## 3C-SiC (space group F-43m), Te on C's site, charge +2, no free-carrier scattering, 1e20 defects/cm³
r2SCAN + T-matrix and Boltzmann transport results
remark: this method missed its lab check on dopants that give free carriers; the defect's scattering is probably a little low
⟨τ_ph-def⁻¹⟩ at 2 THz: 1.9 ns⁻¹
⟨τ_ph-def⁻¹⟩ at 3 THz: 24 ns⁻¹
⟨τ_ph-def⁻¹⟩ at 4 THz: 620 ns⁻¹
⟨τ_ph-def⁻¹⟩ at 6 THz: 90 ns⁻¹
⟨τ_ph-def⁻¹⟩ at 8 THz: 110 ns⁻¹
⟨τ_ph-def⁻¹⟩ at 12 THz: 120 ns⁻¹